Compound  Space group  System  Method  Remark  Result
amorphous In-Ga-Zn oxide (In:Ga:Zn = 1:3:2)  -  O atom (bonded to 3 Ga; 1.94 Å from the defect) at interstitial H (charge -1; as a hydroxyl; nearest metals Ga at 2.3 Å, Zn at 2.5 Å, Ga at 2.8 Å, Zn at 2.8 Å and Ga at 2.9 Å)  r2SCAN meta-GGA  such values missed their lab check; a learned potential made the glass; metals trap two of the electrons, and in HSE06 such forms are almost never as stable as charge +1; the sign means little, as η is near 1  ¹⁷O quadrupole coupling C_Q (eQV_zz/h) 4.14 MHz; quadrupole asymmetry parameter η 0.91
gas-phase reaction Ga(iPr)3 → GaH(iPr)2 + propene  -  -  transition-state theory on r2SCAN-D4//PBE0-D3(BJ)  not checked against measurements  log10 of the HPL rate constant k∞ in s⁻¹ at 200 °C -0.3; log10 of the HPL rate constant k∞ in s⁻¹ at 300 °C 2.1; log10 of the HPL rate constant k∞ in s⁻¹ at 400 °C 3.8
the reaction Ru(CH2CHCH2)2(cod)* → Ru(cyclo[CCH2CH2CHCHCH2CH2CH])(CH2CHCH2)2* + H* on Ru(0001)  -  cod: 1,5-cyclooctadiene  harmonic transition-state theory on RPBE//rev-vdW-DF2  it probably has a faster way to split; the reactant is unbound in this method, so this means little  200 °C forward rate constant, log10(k/s⁻¹) 2.0; 300 °C forward rate constant, log10(k/s⁻¹) 3.9; 400 °C forward rate constant, log10(k/s⁻¹) 5.2
HOCl + SiH(SiH₃)₃ reaction yielding HCl + SiH(SiH₃)₂(OSiH₃) in water  -  undissociated molecules at 1 mol/L in pure water, no explicit solvent  LC-ωPBE-D3(BJ)/SMD//B3LYP-D4  checked against only a few measurements  ΔG_rxn at 25 °C -386.4 kJ/mol
PtAl  P213  free-standing 0.48 nm diameter [100] nanowire, 6 atoms per repeat, as Al3Pt3  r2SCAN meta-GGA  partly reconstructed from the ideal cut  DOS at EF 0.357 states/(eV atom)
bare C54-TiSi2(001)  -  surface Ti atom (bonded to 6 Si, and to 2 F of the adsorbate; level with the adsorbate-free surface's top heavy atom) beside intact adsorbed MoF6, coverage 0.64 per nm²  r2SCAN on r2SCAN+rVV10 geometries  the thin slab distorts; the surface is metastable, as it has a lower form; partly dissociated, with a bond stretched by over 18%; at best metastable, as a reacted form is lower; a bond of the surface opens  ground-state Bader charge of Ti 1.51 e; Bader atomic charge q(Ti) in the core-hole final state, hole charge counted 1.10 e
adsorbed HCl on Si-terminated tetragonal WSi₂(112)  -  -  detailed balance with unit sticking on r2SCAN+rVV10//rev-vdW-DF2  the same calculation in rev-vdW-DF2 missed its lab check on binding energies  log10 of the thermal desorption rate constant k_des in s⁻¹ at 200 °C 11.3; log10 of the thermal desorption rate constant k_des in s⁻¹ at 300 °C 11.7; log10 of the thermal desorption rate constant k_des in s⁻¹ at 400 °C 12.0
CH₃CH(CH₂)CH₃(ads) → CH₃CH(CH)CH₃(ads) + H(ads) on CoAl(110) with mixed Al/Co termination  -  -  optB88-vdW//rev-vdW-DF2  the same calculation in rev-vdW-DF2 missed its lab check  Ea from the adsorbed reactant 0.29 eV
bare NiAl(110) surface  -  surface Al atom (bonded to 6 Ni and 4 Al, and to I of the adsorbate; 0.1 Å below the adsorbate-free surface's top heavy atom) beside reacted HI (split into I (on Al and Ni) and H (on Ni)), coverage 1.08 per nm²  PBEsol ΔSCF on r2SCAN+rVV10 geometries  its lab check passed, but had no case like this; its calibration, in a metal, may not carry over; other products may be lower  Al 2p3/2 core-level binding energy (CLBE, Fermi-level reference, aligned to one measured peak) 73.00 eV
amorphous SiO₂ surface bearing 4.1 OH groups per nm²  -  reaction [C5H15N2Si]* + Ru(tmm)(CO)3 → [C5H15N2Si]Ru(tmm)(CO)2* + CO (Ru(tmm)(CO)3 = tricarbonyl(trimethylenemethane)ruthenium) at a full inhibitor layer of tris(dimethylamino)(methyl)silane (bound by SiMe(NMe2)3 + H* → SiC5H15N2* + C2H7N; 1.4 per nm²), 1.45 nm² cell  ωB97M-V//r2SCAN+rVV10  not checked against measurements; an unconfirmed saddle; one patch of a glass that a learned potential made; the slab has a lower form  ETS relative to the separated reactants 1.25 eV; ΔE‡ (from the adsorbed state) 1.94 eV
the aqueous cleavage of the Ge-H bond of GeH(GeH3)2-H (a cluster model of germanium) by HF  -  3 further explicit waters, etchant at 1 mol/L, direct path with no adduct  DLPNO-CCSD(T)/CBS//B3LYP-D4 plus ωB97M-V/SMD solvation  this method missed its lab check; the change with temperature is unreliable; ωB97M-V's barriers for Ge and SiGe are far above those from measured etch rates  base-10 logarithm of the per-bond Eyring rate in s⁻¹ at 80 °C and an etchant concentration of 1 mol L⁻¹ -13.4
wurtzite-structure AlN with 41.7% of its cation sites occupied by Sc  -  stress-free, one quasi-random Al28Sc20N48 cell, uniform polarization reversal through the layered hexagonal structure  DFT (PBEsol)  the same calculation in r2SCAN+rVV10 missed its lab check; probably an upper bound; real films switch at far lower fields  forward intrinsic coercive field (maximum-slope estimate from the switching path) 4.3 MV/cm; Ec,int from the path's maximum slope, backward direction 4.5 MV/cm